Computed values

A free-standing 2D crystal of Ge₄TeSe₃ was studied in WC (remark: doubtful: it includes the strain energy of another functional's geometry), where its mixing energy relative to isostructural GeSe and GeTe sheets equals 12.19 meV per atom.